At the DFT-r2SCAN level, a neutral native tellurium interstitial in rhombohedral La$_2$PTe in R3m, rhombohedral (28-site supercell) shows an electronic DOS in a window of about ±0.4 eV centered on the Fermi energy of 0.421 states/eV per atom. At the DFT-r2SCAN level, a neutral yttrium-on-scandium antisite in monoclinic Sc$_4$Y in C2/m, monoclinic (30-site supercell) shows an electronic DOS in a window of about ±0.4 eV centered on the Fermi energy of 1.741 states/eV per atom. According to DFT-HSE06, arsenic on the germanium site in rhombohedral GeSi$_7$ in R-3m, rhombohedral (biaxial ε$_∥$ = +0.8% in (0001) ({111} in cubic indices), 1/4 substitution) has an electronic DOS in a window of about ±0.4 eV centered on the Fermi energy of 0.363 states/eV per atom. At the r²SCAN-L level, a neutral antimony-on-iridium antisite (site 3 of 3) in tetragonal SnIr$_4$Sr$_2$Sb$_3$ in P-4m2, tetragonal (30-site supercell) shows an electronic DOS in a window of about ±0.4 eV centered on the Fermi energy of 0.553 states/eV per atom. According to DFT-HSE06, SrVO3 in R-3m has an electronic DOS in a window of about ±0.4 eV centered on the Fermi energy of 0.272 states/eV per atom. According to DFT-PBEsol, a neutral W vacancy (site 1 of 3) in W3Si5C8 in Pm (64-atom cell) has an electronic DOS in a window of about ±0.4 eV centered on the Fermi energy of 0.315 states/eV per atom. At the DFT-PBEsol level, rhombohedral CoFe$_3$Ta$_2$ in R-3m, rhombohedral shows an electronic DOS in a window of about ±0.4 eV centered on the Fermi energy of 1.264 states/eV per atom, a spin polarisation of the electronic states near the Fermi level of -5.28 % and a largest local spin magnetic moment μ$_{spin}$ of 1.153 Bohr magnetons. According to rev-vdW-DF2, lutetium on the tungsten site in α-tungsten carbide (substituted fraction x = 1/18) (remark: doubtful: the average over energy may be far from the value at the Fermi level itself, and can even change the other way) has an electronic DOS in a window of about ±0.4 eV centered on the Fermi energy of 0.322 states/eV per atom. According to DFT-r2SCAN, platinum on the palladium site (site 2 of 2) in orthorhombic Pd$_3$NaGe$_2$ in Imma, orthorhombic (substituted fraction x = 1/18) has an electronic DOS in a window of about ±0.4 eV centered on the Fermi energy of 0.236 states/eV per atom. At the SCAN+rVV10 level, tetragonal IrCs$_2$ClBr$_5$ in I4mm, tetragonal shows an electronic DOS in a window of about ±0.4 eV centered on the Fermi energy of 0.609 states/eV per atom, a spin polarisation of the electronic states near the Fermi level of -37.67 % and a largest local spin magnetic moment μ$_{spin}$ of 0.605 Bohr magnetons. At the DFT-HSE06 level, the neutral selenium vacancy in orthorhombic Ag$_3$SeF$_2$ in Immm, orthorhombic (30-site supercell) shows an electronic DOS in a window of about ±0.4 eV centered on the Fermi energy of 0.152 states/eV per atom. At the r²SCAN-L level, a neutral Sr interstitial in Sr2AuAg3Al4 in P-4m2 (30-atom cell) shows an electronic DOS in a window of about ±0.4 eV centered on the Fermi energy of 0.432 states/eV per atom. According to DFT-HSE06, the neutral zirconium vacancy in tetragonal SnZr$_2$ in I4/mcm, tetragonal (24-site supercell) has an electronic DOS in a window of about ±0.4 eV centered on the Fermi energy of 0.489 states/eV per atom. At the DFT-r2SCAN level, gallium on the boron site in monoclinic Ru$_2$Y$_2$BSi$_2$ in C2/m, monoclinic (substituted fraction x = 1/4) shows an electronic DOS in a window of about ±0.4 eV centered on the Fermi energy of 0.411 states/eV per atom. According to DFT (LDA), a neutral Cu vacancy (site 3 of 3) in Mg2Cu5Ga4 in Fmmm (33-atom cell) has an electronic DOS in a window of about ±0.4 eV centered on the Fermi energy of 0.276 states/eV per atom. According to DFT-HSE06, Al substituting for Ga in Pt4Zn3Ga in C2/m (1 in 4) has an electronic DOS in a window of about ±0.4 eV centered on the Fermi energy of 0.177 states/eV per atom. At the DFT-PBEsol level, phosphorus on the sulfur site in tetragonal Ag$_3$GeS$_4$ in I-42m, tetragonal (substituted fraction x = 1/16) shows an electronic DOS in a window of about ±0.4 eV centered on the Fermi energy of 0.490 states/eV per atom. At the r²SCAN+SOC level, the neutral zinc vacancy (4-fold site) in tetragonal InZn$_3$Ag$_4$Sr$_2$ in P-4m2, tetragonal (30-site supercell) shows an electronic DOS in a window of about ±0.4 eV centered on the Fermi energy of 0.449 states/eV per atom. At the r²SCAN+D3(BJ)-ATM level, orthorhombic IrRuO$_4$ in Cmmm, orthorhombic shows an electronic DOS in a window of about ±0.4 eV centered on the Fermi energy of 0.453 states/eV per atom. At the DFT-HSE06 level, arsenic on the silicon site (4-fold site) in orthorhombic Rh$_4$TiLa$_2$Si$_3$ in C222, orthorhombic (substituted fraction x = 1/9) shows an electronic DOS in a window of about ±0.4 eV centered on the Fermi energy of 0.444 states/eV per atom. At the optB88-vdW level, lead on the iron site (4-fold site) in orthorhombic Fe$_5$B$_2$Si in Fmmm, orthorhombic (substituted fraction x = 1/20) shows an electronic DOS in a window of about ±0.4 eV centered on the Fermi energy of 0.896 states/eV per atom, a spin polarisation of the electronic states near the Fermi level of -39.22 %, a net magnetic moment of the simulation cell (spin only) of 29.3 Bohr magnetons and a largest local spin magnetic moment μ$_{spin}$ of 2.053 Bohr magnetons. At the DFT-HSE06 level, monoclinic Ni$_3$Ru$_4$Ir in P2/m, monoclinic shows an electronic DOS in a window of about ±0.4 eV centered on the Fermi energy of 0.829 states/eV per atom. According to DFT (LDA), carbon on the boron site in hexagonal Pt$_8$CaSrB$_2$ in P6/mmm, hexagonal (C doping level: 25%) has an electronic DOS in a window of about ±0.4 eV centered on the Fermi energy of 0.494 states/eV per atom. At the DFT-r2SCAN level, gold on the palladium site (site 2 of 3) in tetragonal Pd$_5$Zr$_3$ in P4/mmm, tetragonal (substituted fraction x = 1/20) shows an electronic DOS in a window of about ±0.4 eV centered on the Fermi energy of 0.553 states/eV per atom. At the DFT-HSE06 level, a neutral Y interstitial in SrCa2YPt in P4/mmm (30-atom cell) (remark: doubtful: the cell, or its vacuum, may be too small for this result) shows an electronic DOS in a window of about ±0.4 eV centered on the Fermi energy of 0.818 states/eV per atom. At the DFT-HSE06 level, the neutral tungsten vacancy (site 2 of 3) in tetragonal MoW$_6$Nb in P4/mmm, tetragonal (32-site supercell) shows an electronic DOS in a window of about ±0.4 eV centered on the Fermi energy of 0.413 states/eV per atom. At the DFT-r2SCAN level, silicon on the germanium site (9-fold site) in orthorhombic Ca$_5$Ge$_3$H in Fmmm, orthorhombic (substituted fraction x = 1/12) shows an electronic DOS in a window of about ±0.4 eV centered on the Fermi energy of 0.470 states/eV per atom. At the TM level, Pd substituting for Cu in TaRhCu4 in F-43m (25% Pd) shows an electronic DOS in a window of about ±0.4 eV centered on the Fermi energy of 0.560 states/eV per atom. At the DFT-PBEsol level, orthorhombic TiTa$_2$HfSi$_2$ in Pmc2$_1$, orthorhombic shows an electronic DOS in a window of about ±0.4 eV centered on the Fermi energy of 0.563 states/eV per atom, a VRH shear modulus G of 126.6 GPa, an aggregate Young's modulus Y (VRH) of 309.4 GPa, a largest normal-mode wavenumber at the simulation cell's Brillouin-zone center of 423.1 cm^-1, an energy of mixing ΔE$_{mix}$ (reference states: TaTiSi and HfTaSi, both in space group P4/mbm) of 2.659 meV/atom and a Poisson's ratio (Hill) of 0.222. According to SOGGA, hexagonal Ag$_2$Nb in P6/mmm, hexagonal has an electronic DOS in a window of about ±0.4 eV centered on the Fermi energy of 0.376 states/eV per atom. At the optB88-vdW level, tin on the indium site in tetragonal In$_2$AuSc$_3$ in P4/mmm, tetragonal (substituted fraction x = 1/8) shows an electronic DOS in a window of about ±0.4 eV centered on the Fermi energy of 0.891 states/eV per atom. According to DFT-r2SCAN, silicon on the gallium site (7-fold site) in monoclinic Ga$_2$Ba$_4$O in P2$_1$/m, monoclinic (substituted fraction x = 1/8) has an electronic DOS in a window of about ±0.4 eV centered on the Fermi energy of 0.681 states/eV per atom.